{"formula": "C in place of O with additional H near the interface of amorphous SiO2 atop amorphous InGaZnO4 in model 2", "case": "a-InGaZnO4 side of interface 2, d = 3.4 Å", "xc": "r2SCAN", "remark": "one site in one model; a metastable level in HSE06; the glass itself may hold the carrier; the same calculation in HSE06 missed its lab check", "thermodynamic transition level ε(0/-1) relative to the valence band maximum of amorphous InGaZnO4 [eV]": 1.11}
{"formula": "substitutional carbon (C_O) near the interface in an amorphous HfO2-on-InGaZnO4 stack, both layers amorphous", "case": "a-InGaZnO4 side of interface 1, d = 3.1 Å", "xc": "r2SCAN", "remark": "one site in one model; one charge is only metastable; includes a wider rearrangement of the stack; its depth differs with its charge; the same calculation in HSE06 missed its lab check", "thermodynamic transition level ε(+2/+1) relative to the valence band maximum of amorphous InGaZnO4 [eV]": 3.96, "thermodynamic transition level ε(+2/-2) relative to the valence band maximum of amorphous InGaZnO4 [eV]": 2.59}